First-principles data

With r2SCAN+rVV10//rev-vdW-DF2, we obtain for the reaction CH3CH2OH* + F* → CH3CH2O* + HF* on Rh(111) precovered with 9.9 F per nm² (1.01 nm² cell) (remark: the same calculation in rev-vdW-DF2 missed its lab check on clean surfaces' barriers; the slab's lower magnetic state isn't used; it binds differently on the clean surface) a transition-state energy relative to that on the clean surface, both referenced to the gas phase of 0.47 eV.
With optB88-vdW//rev-vdW-DF2, we obtain for the reaction Ru(Me-amd)2(CO)2* + O* → Ru(CH3NC(CH3)NCH2)(Me-amd)(CO)2* + OH* on Ru(10-15) precovered with 5.9 O per nm² (1.69 nm² cell, Me-amd: N,N'-dimethylacetamidinate) (remark: the same calculation in rev-vdW-DF2 missed its lab check on clean surfaces' barriers; the layer rearranges into a higher form than its reference, and a lower one may exist; the search may have missed a lower arrangement of the layer; it binds differently on the clean surface; the clean surface's cell may differ in width) a transition-state energy relative to that on the clean surface, both referenced to the gas phase of 2.21 eV.